Calculated properties

According to DFT (PBE), the Ge3SSeTe(010) surface in No. 8 (8.0-Å-thick slab) has a surface energy σ of 0.17 J m-2. According to DFT (PBEsol), the (001) surface of SrSi2 in P4332 (8.1 Å film) has a surface energy σ of 0.97 J m-2. At the DFT (PBEsol) level, the O4SiSn(100) surface in No. 113 (8.9-Å-thick slab) shows a surface energy σ of 1.05 J m-2. According to PET-MAD-S 1.6 (machine-learned potential), the CGe2Si2Sn(100) surface in No. 44 (5.8-Å-thick slab) has a surface energy σ of 1.23 J m-2.